bixbyite In2O3 (No. 206), pair made of a zinc dopant on an indium site and a nitrogen dopant on an oxygen site, charge +1, spin 1/2, on the In site with 6 O at a mean 2.19 Å, about C1 symmetry, nucleus: In with 5 O at 2.16 to 2.20 Å and 1 N at 2.27 Å, 2.27 Å from the atom with the most spin by DD-PBE0 on HSE06 geometries → e²Qq/h of ¹¹⁵In 127 MHz, spin density integrated over the atom's Voronoi cell -0.001 electrons
GaInO4Zn (No. 10), gold dopant on a gallium site, Ga and Zn ordered in rows, charge -1, spin 1/2, about Cs symmetry, nucleus: In with 6 O at 2.15 to 2.22 Å, 3.64 Å from the atom with the most spin, mean of 2 alike by HSE06 → e²Qq/h of ¹¹⁵In 164 MHz, EFG asymmetry parameter η 0.63, spin density integrated over the atom's Voronoi cell 0.000 electrons
GaN, pair made of a gallium vacancy and an indium dopant on a gallium site, charge -2, spin 1/2, about Cs symmetry, nucleus: In with 4 N at 2.07 to 2.17 Å, part of the defect, 2.07 Å from the atom with the most spin by r2SCAN on HSE06 geometries → e²Qq/h of ¹¹⁵In 199 MHz, spin density integrated over the atom's Voronoi cell -0.005 electrons